Simulation summary

We ran PBEsol ΔSCF on r²SCAN geometries on Li at an interstitial site complexed with an In-on-Ga substitution in wurtzite gallium nitride (charge +1, atom: N with 1 Li at 1.89 Å, 3 Ga at 1.97 to 1.99 Å and 1 In at 2.12 Å, 1.9 Å from the defect) (remark: such values missed their lab check) and found that its core-level N 1s binding-energy shift (relative to the perfect crystal) is 0.39 eV.
We ran harmonic transition-state theory on rev-vdW-DF2 on the reaction Si2H6* → SiH3SiH2* + H* on Ni/Si-terminated NiSi(111) precovered with 6.9 Cl per nm² (1.16 nm² cell) (remark: this method missed its lab check on clean surfaces' barriers; the surface itself rearranges; any barrier to entering the layer is left out) and found that its log10 of the reaction probability per collision from the gas (300 °C, if the layer doesn't block it) is -2.2.
When an O atom (bonded to 1 In, 1 Ga and 1 Zn; 2.72 Å from the defect) at interstitial H (charge -1; as a hydroxyl; nearest metals Ga at 2.5 Å, In at 2.7 Å, Ga at 2.9 Å, In at 2.9 Å and Ga at 3.1 Å) in amorphous oxide with a metal composition of In:Ga:Zn = 2:3:1 is calculated with HSE06 on r²SCAN geometries (remark: such values missed their lab check; a learned potential made the glass; metals trap two of the electrons, and in HSE06 such forms are almost never as stable as charge +1), the quadrupole coupling C_Q of ¹⁷O is 4.31 MHz.
We ran DD-PBE0 on HSE06 geometries on an O vacancy complexed with a Hf-on-La substitution in hexagonal lanthanum oxide (charge -2, spin 3/2, on the O site with 4 La at a mean 2.39 Å, about C3v symmetry, nucleus: La with 7 O at 2.36 to 2.80 Å, 3.69 Å from the atom with the most spin) (remark: the ground state is unsure) and found that its net spin on the atom (in its Voronoi cell) is 0.149 electrons.
When one Kr atom in Si22C22O33H66 supercell representing low-k OSG (SiCOH) with one terminal methyl per Si is calculated with r²SCAN on r²SCAN+rVV10 geometries (remark: not checked against measurements; the glass is a bond-switching model), the solution energy at the lowest site (from the free gas, negative if bound, median over 5 cells) is 0.02 eV.
When the band of the O-H stretch of OH bonded to Hf and Si (one mode per cell) at the reacting site before the step O-Hf(OMe)3* + H2S → O-Hf(OMe)2(SH)* + MeOH (earlier: Hf(OMe)4 monomer binds at O-H and loses OMe as MeOH) on SiO2(101) (α-cristobalite, 4.9 single silanols/nm²) (1.6 nm² per periodic cell) is calculated with rev-vdW-DF2, the mean length of the stretching bonds is 0.980 Å.
We ran r²SCAN+rVV10 on the reaction Si-C + CH3OH → Si-OCH3 + H-C of one molecule with one Si-C bond in organosilicate glass (SiCOH) with 25% of its bridges as Si-CH2-Si (Si32C16O48H32 model) (product configuration for a single 1.86 Å bond chosen for a low saddle-point energy, initial neighbours 3 O and 1 C for the attacked Si, 2 H and 2 Si for the leaving C, angles to the bond at the latter 108°, 111° and 114°) (remark: the glass is a bond-switching model) and found that its distance from the attacked Si to the leaving C is 3.44 Å, its distance from the attacked Si to the molecule's O is 1.62 Å, its distance from the molecule's O to the transferred H is 2.28 Å and its distance from the leaving C to the transferred H is 1.08 Å.
We ran ωB97M-V/SMD//B3LYP-D4 on the second intermediate in the aqueous cleavage of the B-O bond of BF2-OSi(OH)3 (a cluster model of borosilicate glass) by OH⁻ with N(CH3)4⁺ (3 further explicit waters, etchant at 1 mol/L, its parts already together, associative path; at this point: adduct) and found that its B-O Wiberg bond order (bond to the leaving group) is 0.46, its intrinsic atomic orbital charge on the central B is 0.96 e and its intrinsic atomic orbital charge on the leaving O is -0.80 e.
We ran harmonic transition-state theory on RPBE//rev-vdW-DF2 on adsorbed CH3CH2I → adsorbed CH3CHI + adsorbed H on Ru(0001) bearing 1.9 adsorbed chd per nm² (1.59 nm² cell, chd: 1,3-cyclohexadiene) (remark: only an estimate, as no saddle converged; further bonds break past the saddle) and found that its log10 of the forward rate constant in s⁻¹ (200 °C) is -2.6, its log10 of the forward rate constant in s⁻¹ (300 °C) is 0.2 and its log10 of the forward rate constant in s⁻¹ (400 °C) is 2.1.
When wz-GaN:Li,Si with 2.08% Li and 4.17% Si as percentages of all cation sites (σ = 0, Ga45Si2LiN48 SQS (one configuration), homogeneous P reversal, wurtzite → h-BN-like → inverted wurtzite) is calculated with r²SCAN+rVV10, the mean travel of the anions relative to the cations is 1.269 Å and the effective charge of an anion over its travel is -2.97 e.
We ran DD-r²SCAN on a Pt-on-Ti substitution in antiferrodistortive strontium titanate (net magnetization 1 μB (q = +1), 0 μB (q = 0)) (remark: the carrier changes its orbital on the way; depends on the cell's size; may include a distortion of the host itself; such barriers missed their lab check, and real ones can be far lower) and found that its classical capture barrier from the configuration-coordinate curves (electron capture at charge +1) is 1.41 eV, its Marcus capture barrier (electron capture at charge +1) is 1.46 eV and its Marcus capture barrier (hole capture at charge 0) is 0.00 eV.
When the band of the bend of OH bonded to Al (mixed with the antisymmetric Al-O stretch of OH bonded to three Al; the lower in wavenumber of 2 such; one mode per cell) on a-Al2O3 (7.2 OH/nm²) (1.1 nm² per periodic cell) is calculated with rev-vdW-DF2 (remark: such values missed their lab check in r2SCAN+rVV10; one small patch, and a learned potential made the glass; less sure, as it couples to atoms that were held), the harmonic wavenumber is 643 cm-1.
We ran PBEsol ΔSCF on r²SCAN+rVV10 geometries on a C atom (bonded to 2 F and C, and to O of the surface) of intact adsorbed hexafluorobutadiene on bare monoclinic HfO2(001) (coverage 0.95 per nm²) (remark: not checked against measurements; the surface is metastable, as it has a lower form; at best metastable, as a reacted form is lower; a bond of the surface opens; less sure, as electrons probably drifted into a level that the hole pulls down) and found that its core-level C 1s binding-energy shift (relative to C bonded to 2 F and C in gaseous C4F6) is 0.50 eV.
When an In atom (neighbours O at 2.11, 2.14, 2.20, 2.23 and 2.37 Å; H at 1.92 Å; nearest metal Zn at 2.96 Å; 1.92 Å from the defect) at an O vacancy holding one H (charge -1; as H on metal; the missing O was bonded to 3 In and 1 Ga; nearest metals Ga at 1.8 Å, In at 2.2 Å, In at 2.4 Å, In at 2.5 Å and Ga at 3.4 Å) in amorphous oxide with a metal composition of In:Ga:Zn = 2:1:2 is calculated with HSE06 on r²SCAN geometries (remark: such values missed their lab check, which had only other elements; a learned potential made the glass; it may ionize in a larger cell; metals trap two of the electrons, and in HSE06 such forms are almost never as stable as charge +1), the quadrupole coupling C_Q of ¹¹⁵In is 236 MHz and the field-gradient asymmetry η is 0.28.
When an O atom (neighbours Ga at 1.85 Å (which has 4 O), Ga at 1.86 Å (4 O), Zn at 2.00 Å (4 O); 3.36 Å from the defect) at an O vacancy (charge +2; the missing O was bonded to 2 Ga and 1 Zn; nearest metals Zn at 2.1 Å, Ga at 2.3 Å, Ga at 2.9 Å, Ga at 3.0 Å and Zn at 3.7 Å) in amorphous In-Ga-Zn oxide (In:Ga:Zn = 1:2:1) is calculated with HSE06 ΔSCF on r²SCAN geometries (remark: not checked against measurements; a learned potential made the glass; without the cell's charged background, about 0.2 eV higher per unit of positive charge), the core-level O 1s binding-energy shift (relative to its element's mean in the defect-free film) is 0.15 eV.
When Al(CH3)2Cl adsorbed on Al-terminated RuAl(100) with 3.1 Cp groups per nm² adsorbed beforehand (slab cell with a surface area of 1.61 nm²) is calculated with rev-vdW-DF2 (remark: this method missed its lab check on clean surfaces; the clean surface's cell may differ in width; it binds differently on the clean surface), the change in adsorption energy from the clean surface (positive if weaker) is 0.91 eV.